DFT results

At the HSE06+SOC level, Al₂CTe [I4̄2d] shows an intrinsic carrier conc. (T = 900 K) of 2.5e+16 cm^-3.
At the DFT-r2SCAN level, AsMgPt₅ [P4/mmm] shows an elastic compliance sum S11 + S12 at 0 K of 3.39 1/TPa, a S13 at 0 K of -1.83 1/TPa and a S33 at 0 K of 5.58 1/TPa.
At the DFT-r2SCAN level, Sr3CaO4 [Pm-3m] shows a single-axis rms displacement u_rms (Sr, 0 K) of 0.038 angstrom, a single-axis rms displacement u_rms (Ca, 0 K) of 0.053 angstrom and a single-axis rms displacement u_rms (O, 0 K) of 0.064 angstrom.
According to DFT-r2SCAN, Li₂S₃Sn [C2/c] has a root mean square displacement (RMSD) of S along the crystallographic a axis at 298 K of 0.097 angstrom, an rms displacement u_rms of S along [010] at T = 298 K of 0.097 angstrom and an rms displacement of S along c at 298 K of 0.099 angstrom.
According to r2SCAN+rVV10, HgC10N2H8Br2 [Cmmm] has an E_above_hull of 251 meV per atom, an atomisation energy per atom of 4.80 eV per atom, a ρ_calc of 3.02 g cm⁻³ and an E_form (SOC) of -0.060 eV per atom.
At the DFT-r2SCAN level, As₂O₁₂SZr₂ [Cc] shows a refractive index for light polarized at θ = 16° from z and φ = 0° from x of 1.669, a nb of 1.700 and a refractive index for light polarized at θ = 74° from z and φ = 180° from x of 1.701.
At the DFT-HSE06 level, Bi₂ClGdO₄ [P4/mmm] shows an ε∞ of 4.90, an index of refraction (n) of 2.21, a double refraction of 0.146, a sub-bandgap reflectance of 0.143 and a high-frequency polarizability α∞ of 18.4 Å³ per formula unit.
According to DFT-r2SCAN, Ca₃LaP₃ [P2₁3] has a V/N of 25 Å³/atom.
According to HSE06+SOC, electron transport in BaI₂O₆ [C2/c] has a maximum power factor per unit relaxation time (PF/τ) at 300 K of 14 ×10¹⁰ W/(m K² s), a maximum power factor per unit relaxation time (PF/τ) at 600 K of 28 ×10¹⁰ W/(m K² s) and a maximum power factor per unit relaxation time (PF/τ) at 900 K of 37 ×10¹⁰ W/(m K² s).
At the DFT-r2SCAN level, CoCuGeS₄ [Imma] shows a mean force-constant self-term for Cu of 83 N/m, a mean force-constant self-term for Co of 253 N/m, a mean force-constant self-term for Ge of 176 N/m and a mean force-constant self-term for S of 179 N/m.
At the r2SCAN+U level, Co5RhO8 [R-3m] (at 600 K) shows a lattice component of thermal conductivity (κl) of 24 W/(m·K), a κL (isotopically pure) of 24 W/(m·K), a lattice thermal conductivity of a polycrystal with 100 nm grains of 13 W/(m·K), a lattice thermal diffusivity (D_lat) of 6.3 mm²/s, a CV per unit volume of 3.82 MJ/(m³ K) and a mode-heat-capacity-weighted average anharmonic linewidth as a percentage of frequency of 0.88.
According to HSE06+SOC, valence-band holes in Nb₃O₂₄Y₁₁ [P1] (remark: The holes are so heavy that they may hop rather than move in bands, which the calculation assumes) has a 900 K Seebeck coefficient when doped to 1e+18 carriers per cubic centimeter of 803 μV/K, a 900 K Seebeck coefficient when doped to 1e+19 carriers per cubic centimeter of 605 μV/K, a 900 K Seebeck coefficient when doped to 1e+20 carriers per cubic centimeter of 406 μV/K and a 900 K Seebeck coefficient when doped to 1e+21 carriers per cubic centimeter of 206 μV/K.